Simulation summary

Q: What does HSE06 give for the (110) facet of cesium closo-dodecaborate in Fm-3, cubic (H-terminated, with 2 H, B and B2H2 beneath, from the bulk band edges)?
A: The conduction band minimum below the vacuum level is 1.39 eV.

Task: estimate the r²SCAN+rVV10 result for Cu2RuCl6 in R-3, rhombohedral.
Answer: site-resolved magnetic moment (Cu) 0.21 Bohr magnetons, site-resolved magnetic moment (Ru) 0.96 Bohr magnetons and site-resolved magnetic moment (Cl) 0.06 Bohr magnetons